Simulation summary

| crystal | symmetry | theory | binding energy of chains [meV/Å] | free chain's energy above the lowest solid [meV/Å] |
|---|---|---|---|---|
| TeSe | P1 | optB86b-vdW | 219 | 221 |
| MoBr2Cl2 | Immm | r2SCAN+D4 | 137 | 193 |